Calculated properties

amorphous In-Ga mixed oxide with a molar In-to-Ga ratio of 3:1, metal with a share of the trapped electrons at an O vacancy (charge 0) by HSE06 ΔSCF on r2SCAN geometries (remark: not checked against measurements; a learned potential made the glass; some sites may ionize in a larger cell; some sites aren't minima in HSE06; some sites include a lasting rearrangement of the glass) → avg. ΔBE(In 3d) (16 In sites, vs. mean In BE of the defect-free film) -0.41 eV, In 3d CLS (min. of 16 In sites, site BE minus average In BE in the defect-free film) -0.61 eV, In 3d BE shift vs. the defect-free film's In mean (highest of 16 sites occupied by In) -0.14 eV, 1-sigma scatter of the In 3d core-electron binding energy shift (ΔCEBE) across 16 sites where the atom concerned is indium 0.13 eV, mean In 3d core-level binding-energy shift over the 3 sites bonded to 3 O (relative to the In mean in the defect-free film) -0.51 eV, mean In 3d core-level binding-energy shift over the 8 sites bonded to 4 O (relative to the In mean in the defect-free film) -0.41 eV
zinc-blende BP, S_P defect, charge +1, no free-carrier scattering, 1e20 defects/cm³ by r2SCAN + T-matrix and Boltzmann transport (remark: this method missed its lab check on dopants that give free carriers) → lattice thermal conductivity at room temperature with a boundary scattering length of 20 nm 33.3 W m-1 K-1, lattice thermal conductivity at room temperature with a boundary scattering length of 100 nm 101 W m-1 K-1, lattice thermal conductivity at room temperature with a boundary scattering length of 1000 nm 257 W m-1 K-1
amorphous SiO2 with 4.1 OH/nm², MoO2Cl2 adsorbed on a full inhibitor layer of pinacolborane (bound by HBpin + H* → BC6H12O2* + H2; 2.8 per nm²), 1.45 nm² cell by ωB97M-V//r2SCAN+rVV10 (remark: not checked against measurements; one patch of a glass that a learned potential made; the reference layer relaxed to a lower form; the slab has a lower form) → molecular adsorption energy (negative if bound) -0.51 eV
Ba-doped tetragonal (P42/nmc) Hf0.5Zr0.5O2 with Ba on 3.12% of cation sites and compensating vacancies on 1.56% of O sites, stress-free, one quasi-random Zr16Hf15BaO63 cell by HSE06 (remark: the same calculation in r2SCAN+rVV10 missed its lab check; the tetragonal cell is distorted, and is tetragonal only on average) → direction-averaged clamped-strain static permittivity 31.3, lowest principal low-frequency permittivity at constant strain, electronic plus ionic 24.0, intermediate principal component of the static permittivity tensor (clamped) 32.1, maximum principal static dielectric constant, strain-clamped 37.8
Si2H6* → 2 SiH3* on O-precovered Mo(110) (8.0 O/nm²), 1.12 nm² cell by harmonic transition-state theory on rev-vdW-DF2 (remark: this method missed its lab check on clean surfaces' barriers; the layer rearranges into a higher form than its reference, and a lower one may exist) → log10(reaction probability per collision from the gas) at 300 °C, site blocking by the layer ignored 0.0
a 5-layer stack of WS2 in AbA BaB AbA BaB AbA stacking, sites lettered from the bottom, anions in capitals by HSE06 on r2SCAN+rVV10 geometries (remark: not checked against measurements) → average electrostatic potential at the atoms of layer 2 relative to those of layer 1 (layers numbered from the bottom) 6.2 mV, average electrostatic potential at the atoms of layer 3 relative to those of layer 2 (layers numbered from the bottom) 0.2 mV, average electrostatic potential at the atoms of layer 4 relative to those of layer 3 (layers numbered from the bottom) -0.2 mV, average electrostatic potential at the atoms of layer 5 relative to those of layer 4 (layers numbered from the bottom) -6.2 mV
otherwise hydrogen-covered silicon (001)-(2×1) surface, reaction BH2* + H* → BH* + H2(g) (elimination from an adsorbed fragment; the group's H leaves with the other site's H) at neighbouring atoms of two dimers in one row (Ge-BH2 and Ge-H), 2.36 nm² cell by HSE06-D3(BJ)//r2SCAN+rVV10 with a ωB97M-V cluster correction (remark: not checked against measurements; a lower path may exist; other bonds change too; the surface rearranged as it relaxed) → forward reaction barrier, Ea,fwd 3.22 eV
monoclinic ZrO2 in P21/c, Cl on O's site next to a vacancy of Zr, in its lowest form at each charge by DD-r2SCAN (remark: its two charges lie on unlike sites or axes; not checked against measurements) → trap level Et − Ev (1-/3-) 2.38 eV, pressure coefficient of ε(-1/-3) − EV 28 meV/GPa, d(EC − ET)/dp, -1/-3 level -26 meV/GPa
dissociation of adsorbed SiCl3 into adsorbed SiCl2 and an adsorbed Cl atom on Si-terminated IrSi(011) (axes b < a < c) by RPBE//rev-vdW-DF2 → activation barrier relative to the adsorbed reactant 0.05 eV
RuAl intermetallic in Pm-3m, random substitution of ruthenium by chlorine, 2.8 per 100 lattice sites, or 6% of the Ru sites, atoms at rest, averaged over directions by LDA + Kubo-Greenwood on PBEsol geometries (remark: not checked against measurements) → electrical resistivity in the T → 0 limit 43.3 μΩ-cm, ratio of residual resistivity ρ0 to defect content 15 μΩ cm per % of sites
the reaction CH3CH2I* → CH2CH2I* + H* on Ru(0001) precovered with 5.9 CH3 per nm², 1.02 nm² cell by rev-vdW-DF2 (remark: this method missed its lab check on clean surfaces' barriers; the saddle is mainly another motion than the bond's breaking; the clean surface's value is doubtful; further bonds break past the saddle; the top lies below the separated reactants or products) → ETS(covered) − ETS(clean), both relative to the gas phase 0.50 eV
an isolated pair of neutral Be and Ti atoms, lowest electronic state found by scalar-relativistic r2SCAN → splitting between the two lowest-energy electron configurations found (R = 1.3 Å) 0.83 eV, splitting between the two lowest-energy electron configurations found (R = 1.4 Å) 0.40 eV, splitting between the two lowest-energy electron configurations found (R = 1.6 Å) 0.32 eV, splitting between the two lowest-energy electron configurations found (R = 1.8 Å) 0.52 eV, splitting between the two lowest-energy electron configurations found (R = 2 Å) 0.02 eV, splitting between the two lowest-energy electron configurations found (R = 2.2 Å) 0.14 eV
4H-SiC, C_Si–Ge_Si pair, 4H polytype, charge 0, Cs symmetry by RPBE at r2SCAN's lattice → average C–C bond length over 4 bonds to the defect C 1.664 Å
amorphous phase of In-Ga-Zn-O with 1:1:4 cation stoichiometry, In atom (bonded to 6 O; 3.80 Å from the defect) at an O vacancy holding one H (charge -1; as H on metal; the missing O was bonded to 1 In and 2 Zn; nearest metals Zn at 1.9 Å, Zn at 1.9 Å, In at 2.5 Å, Zn at 3.0 Å and Ga at 3.1 Å) by LAK on r2SCAN geometries (remark: such values missed their lab check, which had only other elements; a learned potential made the glass; metals trap two of the electrons, and in HSE06 such forms are almost never as stable as charge +1; includes a lasting rearrangement of the glass; the sign means little, as η is near 1) → C_Q (e²qQ/h) of ¹¹⁵In 131 MHz
zinc indium gallium oxide ZnInGaO4 in R3m, Na_In defect by r2SCAN with HSE06 band edges + a polaron self-interaction correction (remark: such peaks were too low in GaN) → Eem (radiative e⁻ capture, initial charge -1) 1.14 eV
dissociation of adsorbed O2 into 2 adsorbed O atoms on Co/Si-terminated CoSi2(110) by optB88-vdW//rev-vdW-DF2 (remark: not checked against measurements) → reaction energy with each species adsorbed separately -4.48 eV